1. MgRu$_{4}$Sn$_{3}$ (space group No. 139): DFT-r2SCAN net magnetic moment 0.00 μB per atom
2. Y$_{2}$Co$_{2}$Al (space group No. 71): DFT-r2SCAN (remark: the magnetic order is undecided) net magnetic moment 0.46 μB per atom
3. Mg28HgCd2ZnO32 (space group I4/mmm): r2SCANh net magnetic moment 0.00 μB per atom
4. Ca8Y (space group I4/mmm): DFT-r2SCAN net magnetic moment 0.00 μB per atom